Calculated properties

α-Ga2O3, nitrogen replacing oxygen, orientationally averaged, +5 charge state, N displaced on relaxation into an interstitial–vacancy-like pair, without phonon–carrier scattering by r²SCAN + T-matrix and Boltzmann transport (remark: this method missed its lab check on dopants that give free carriers; the defect's scattering is probably a little low) => lattice heat conductivity for 1 × 10¹⁷ defects per cubic centimetre at 300 K 16.3 W/(m K), lattice thermal conductivity κ_L (300 K, 1e18 defects/cm³) 16.2 W/(m K), phononic thermal conductivity at 300 K with 1 × 10¹⁹ defects per cubic centimetre 15.1 W/(m K), κ_L at 300 K with 1 × 10²⁰ defects/cm³ 10.4 W/(m K), phonon heat conductivity for 1 × 10²¹ defects per cubic centimeter at 300 K 4.81 W/(m K)
GaAlSb2 in P-4m2, interstitial F, an ordered alloy, with the pure elements as reservoirs by rev-vdW-DF2 with HSE06 band edges (remark: a lower state may be missing; not checked against measurements) => formation energy with the Fermi level at midgap -3.25 eV, thermodynamically stable charge state at E_F = E_VBM + E_g/2 -1 e